We ran Boltzmann equation in r²SCAN on ordered BeSn<sub>0.5</sub>Ge<sub>0.5</sub>P<sub>2</sub> in I-4, No. 82 and found that its coherence fraction κ<sub>C</sub>/(κ<sub>P</sub> + κ<sub>C</sub>) at 300 K from r2SCAN BTE calculations is 0.15 %, its r2SCAN Boltzmann-transport lattice thermal conductivity anisotropy (highest/lowest direction) at 300 K is 1.16, its lowest principal lattice thermal conductivity at 300 K from the phonon Boltzmann equation with r2SCAN force constants is 35.66 W m⁻¹ K⁻¹, its mean relative phonon linewidth at 300 K (BTE, r2SCAN) is 0.27 % and its orientation-averaged phonon thermal conductivity at 300 K from r²SCAN Boltzmann transport calculations is 39.51 W m⁻¹ K⁻¹.
When CsCu3O2 in P-3m1 (temperature: 900, bands: hse06, carriers: electrons, doping: 19) is calculated with perturbation theory (r²SCAN+U), the clamped-ion permittivity ε<sub>∞</sub> used for AMSET transport calculations is 4.0.
We ran HSE on Ce2Ta3Nb3S12 in R32 and found that its theoretical VBM–CBM gap is 1.3 eV.
When K<sub>3</sub>Sr<sub>2</sub>P in P4/nmm, No. 129 is calculated with r²SCAN, the shear modulus is 5 GPa and the tensile modulus is 13 GPa.